## Ge(GeH₃)(OH)₂-GeH₃ + HF reaction in water (Ge-Ge cleavage, Ge cluster model), explicit solvation by 4 further H2O, 1 mol dm⁻³ etchant, by an associative mechanism
LC-ωPBE-D3(BJ)/SMD//B3LYP-D4 results
remark: this method missed its lab check; the change with temperature is unreliable; ωB97M-V's barriers for Ge and SiGe are far above those from measured etch rates
lg(k/s⁻¹) per bond from Eyring theory at 80 °C and c(etchant) = 1 mol/L: -11.1